Simulation summary

## ZnCdHg₆S₄Te₂Se₂ (#8)
DFT-PBEsol results
energy of mixing ΔE_mix (reference states: CdHg₃S₂TeSe and ZnHg₃S₂TeSe, both in space group Imm2): 0.623 meV per atom

## Y2SiS (I41/amd), Cl substituting for S, 25% Cl
SOGGA11 results
electronic DOS in a window of about ±0.4 eV centered on the Fermi energy: 0.200 states/eV per atom